Task: estimate the transition-state theory on r2SCAN+rVV10 result for the reaction Si-O + NH3 → Si-NH2 + H-O of one molecule with one Si-O bond in Hf2Si2O5N2 in non-crystalline form (for a typical Si–O bond of 1.6 Å, with 2 O and 2 N neighbors on the attacked Si and 1 Si and 2 Hf on the leaving O, whose other bonds make angles of 94° and 154° with this bond) (remark: not checked against measurements; a learned potential made the glass; other bonds change too; the search is unsure in glasses with a metal; the highest of 3 saddles; includes the molecule's move from another atom, where it may react more easily; rough, as the saddle's unstable mode wasn't resolved; a higher saddle may lie on the way; no tunnelling or back reaction).
Answer: log10 of the rate constant in s⁻¹ (once the molecule is beside the bond, 400 °C) -3.6 and log10 of the rate constant in s⁻¹ (once the molecule is beside the bond, 900 °C) 3.3

Task: estimate the transition-state theory on r2SCAN+rVV10 result for the reaction Si-C + H2S → Si-SH + H-C of one molecule with one Si-C bond in organosilicate glass (SiCOH) with CH2 as a quarter of its bridges (modelled as Si32C16O48H32) (at one 1.84 Å bond picked as typical, with the attacked Si bonded to 3 O and 1 C, and the leaving C to 2 H and 2 Si at angles of 110°, 110° and 110° to the bond) (remark: not checked against measurements; the glass is a bond-switching model; other bonds change too; may be several orders of magnitude too high; no tunnelling or back reaction).
Answer: log10 of the rate constant in s⁻¹ (once the molecule is beside the bond, 25 °C) -40.4 and log10 of the rate per bond in s⁻¹ (in equilibrium with the gas at 1 bar, 25 °C) -40.5

Task: estimate the BEEF-vdW + harmonic transition-state theory on rescaled rev-vdW-DF2 geometries and vibrations result for inward B transport at the C54-TiSi2(131) surface terminated by both Si and Ti (axes a < b < c, 1.4 B atoms/nm², from its most stable site up to 2.15 Å deep to that 2.15 to 4.3 Å deep) (remark: not checked against measurements; the saddle leads to a state with a displaced host atom).
Answer: log10 of the rate constant in s⁻¹ (200 °C) 0.0, log10 of the rate constant in s⁻¹ (300 °C) 2.3 and log10 of the rate constant in s⁻¹ (400 °C) 3.9

Q: What does r2SCAN+rVV10 + harmonic transition-state theory on rescaled rev-vdW-DF2 geometries and vibrations give for near-surface O out-diffusion in Pd(111) (least strongly bound atom of the O adlayer (5.0 nm⁻², 3 per cell), from its lowest-energy site within 2.15 Å below the surface to its lowest-energy adsorption site, other adatoms remaining on the surface) (remark: not checked against measurements)?
A: The log10 of the rate constant in s⁻¹ (200 °C) is 11.0, the log10 of the rate constant in s⁻¹ (300 °C) is 11.3 and the log10 of the rate constant in s⁻¹ (400 °C) is 11.6.

Q: What does BEEF-vdW + harmonic transition-state theory on rescaled rev-vdW-DF2 geometries and vibrations give for inward O transport at the tetragonal MoSi2(110) surface terminated by both Mo and Si (weakest-bound of 3 O adatoms per supercell (5.6 atoms/nm²), from its preferred subsurface site in the top 2.15 Å to its preferred site 2.15 to 4.3 Å below the surface, others still adsorbed) (remark: not checked against measurements; metastable, as a structure with another adatom moved lies lower)?
A: The log10 of the rate constant in s⁻¹ (200 °C) is -17.7, the log10 of the rate constant in s⁻¹ (300 °C) is -12.3 and the log10 of the rate constant in s⁻¹ (400 °C) is -8.6.

Task: estimate the RPBE + harmonic transition-state theory on rescaled rev-vdW-DF2 geometries and vibrations result for F diffusion into the stepped Rh(211) surface (fluorine coverage 1.4 nm⁻², from the most favorable site on the surface to the most favorable one at most 2.15 Å beneath it) (remark: not checked against measurements; the saddle leads to a state with a displaced host atom).
Answer: log10 of the rate constant in s⁻¹ (200 °C) -33.0, log10 of the rate constant in s⁻¹ (300 °C) -25.1 and log10 of the rate constant in s⁻¹ (400 °C) -19.5

Q: What does transition-state theory on r2SCAN+rVV10 give for the reaction As-Se + HF → As-F + H-Se of one molecule with one As-Se bond in As2Se3 in non-crystalline form (scission of a representative 2.4 Å bond, with 3 Se around the attacked arsenic and 2 As subtending 106° at the leaving selenium) (remark: not checked against measurements; a learned potential made the glass; may be several orders of magnitude too high; the highest of 2 saddles; a higher saddle may lie on the way; no tunnelling or back reaction)?
A: The log10 of the rate constant in s⁻¹ (once the molecule is beside the bond, 25 °C) is -8.1 and the log10 of the rate per bond in s⁻¹ (in equilibrium with the gas at 1 bar, 25 °C) is -9.4.

Task: estimate the rev-vdW-DF2 + harmonic transition-state theory result for upward diffusion of subsurface carbon at the Ni/Si-terminated (010) facet of NiSi (lattice setting b < a < c, 1.7 × 10¹⁴ C atoms/cm², initial state the most stable site at depth ≤ 2.15 Å, final state the most stable surface site) (remark: not checked against measurements; a host atom moved far off its site; the saddle leads to a state with a displaced host atom).
Answer: log10 of the rate constant in s⁻¹ (200 °C) 5.8, log10 of the rate constant in s⁻¹ (300 °C) 7.0 and log10 of the rate constant in s⁻¹ (400 °C) 7.9

Task: estimate the RPBE + harmonic transition-state theory on rescaled rev-vdW-DF2 geometries and vibrations result for near-surface F diffusion into the Si-terminated PtSi(011) slab (b < a < c setting, least strongly bound atom of a 5.1 nm⁻² F adlayer (4/cell), the rest staying adsorbed, lowest-energy surface site → lowest-energy site ≤ 2.37 Å deep) (remark: not checked against measurements; the saddle leads to a state with a displaced host atom).
Answer: log10 of the rate constant in s⁻¹ (200 °C) -37.4, log10 of the rate constant in s⁻¹ (300 °C) -28.8 and log10 of the rate constant in s⁻¹ (400 °C) -22.7

Task: estimate the BEEF-vdW + harmonic transition-state theory on rescaled rev-vdW-DF2 geometries and vibrations result for near-surface diffusion of atomic O into the Ru(10-11) slab (weakest-bound of 7 O adatoms per supercell (10.6 atoms/nm²), from its preferred subsurface site in the top 2.15 Å to its preferred site 2.15 to 4.3 Å below the surface, others still adsorbed) (remark: not checked against measurements; a host atom moved far off its site).
Answer: log10 of the rate constant in s⁻¹ (200 °C) -8.5, log10 of the rate constant in s⁻¹ (300 °C) -4.8 and log10 of the rate constant in s⁻¹ (400 °C) -2.2

Q: What does rev-vdW-DF2 + harmonic transition-state theory give for hydrogen ingress at the θ-CuAl2(001) surface with Al termination (H coverage 1.4 × 10¹⁴ cm⁻², on-surface → subsurface (to 2.15 Å depth), lowest-energy site for each, w/o tunneling) (remark: not checked against measurements)?
A: The log10 of the rate constant in s⁻¹ (200 °C) is 4.2, the log10 of the rate constant in s⁻¹ (300 °C) is 5.7 and the log10 of the rate constant in s⁻¹ (400 °C) is 6.8.

Task: estimate the transition-state theory on r2SCAN+rVV10 result for the reaction Al-O + CH3OH → Al-OCH3 + H-O of one molecule with one Al-O bond in LaAlO3 in non-crystalline form (for one 1.81 Å bond taken as typical, with O (coordinated to 2 Al and 2 La, at 94°, 97° and 158° to the bond) displaced from the attacked Al (4-fold coordinated by O)) (remark: not checked against measurements; a learned potential made the glass; other bonds change too; may be several orders of magnitude too high; the search is unsure in glasses with a metal; includes the molecule's move from another atom, where it may react more easily; rough, as the saddle's unstable mode wasn't resolved; the attacked bond doesn't fully break; no tunnelling or back reaction).
Answer: log10 of the rate constant in s⁻¹ (once the molecule is beside the bond, 25 °C) -4.9

Task: estimate the BEEF-vdW + harmonic transition-state theory on rescaled rev-vdW-DF2 geometries and vibrations result for upward diffusion of subsurface hydrogen at the Si/Ti-terminated (0001) facet of Ti5Si3 (10.4 atoms of H per nm² adsorbed (5 per cell), weakest-bound atom's move from its most favourable site 2.15–4.3 Å below the surface to its most favourable site at most 2.15 Å below, the others remaining on the surface, no tunnelling contribution) (remark: not checked against measurements).
Answer: log10 of the rate constant in s⁻¹ (200 °C) 8.6, log10 of the rate constant in s⁻¹ (300 °C) 9.3 and log10 of the rate constant in s⁻¹ (400 °C) 9.8

Q: What does BEEF-vdW + harmonic transition-state theory on rescaled rev-vdW-DF2 geometries and vibrations give for upward diffusion of subsurface carbon at the Si/Ti-terminated (210) facet of TiSi (axes b < c < a, 1.0 C atoms/nm², from its most stable site 2.15 to 4.3 Å deep to that up to 2.15 Å deep) (remark: not checked against measurements)?
A: The log10 of the rate constant in s⁻¹ (200 °C) is -2.1, the log10 of the rate constant in s⁻¹ (300 °C) is 0.6 and the log10 of the rate constant in s⁻¹ (400 °C) is 2.4.

Q: What does RPBE + harmonic transition-state theory on rescaled rev-vdW-DF2 geometries and vibrations give for upward diffusion of subsurface carbon at the Al/Ru-terminated (110) facet of RuAl (1.3 C atoms/nm², from the most stable subsurface site within 2.15 Å of the surface to the most stable surface site) (remark: not checked against measurements)?
A: The log10 of the rate constant in s⁻¹ (200 °C) is 7.2, the log10 of the rate constant in s⁻¹ (300 °C) is 8.2 and the log10 of the rate constant in s⁻¹ (400 °C) is 9.0.

Q: What does transition-state theory on r2SCAN+rVV10 give for the reaction Si-O + HBr → Si-Br + H-O of one molecule with one Si-O bond in HfSiO4 in non-crystalline form (one 1.6 Å bond screened for low saddle-point and product energies, nearest neighbours 4 O for the attacked Si and 2 Si for the leaving O, whose bond angle is 130°) (remark: not checked against measurements; a learned potential made the glass; other bonds change too; may be several orders of magnitude too high; the search is unsure in glasses with a metal; the highest of 2 saddles; includes the molecule's move from another atom, where it may react more easily; the attacked bond doesn't fully break; a higher saddle may lie on the way; no tunnelling or back reaction)?
A: The log10 of the rate constant in s⁻¹ (once the molecule is beside the bond, 25 °C) is 9.7.